Computed values

When a neutral Al interstitial in Al2NP in P3m1 (36-atom cell) is calculated with HSE (remark: doubtful), the net magnetic moment of the simulation cell (spin only) is 0.250 Bohr magnetons and the max. atomic spin moment ms is 0.010 Bohr magnetons.

Measurements on Al (Fm-3m) find a mean surface energy of 0.98 J/m² (solid-vapor surface). When the (10-10) face of dhcp Al in P63/mmc (thickness t = 9.9 Å) is calculated with PBE+D3(BJ), the surface energy is 1.26 J/m^2.

When AlGaV2Se8 in C2 is calculated with GGA-PBE (remark: doubtful: it includes the strain energy of another functional's geometry), the formation energy from the elements is -0.49 eV atom⁻¹.

We ran HSE03 on the (11-20) surface of Be3CdS3Se in R3m (7.2 Å film) and found that its E_vac − E_CBM is 3.06 eV.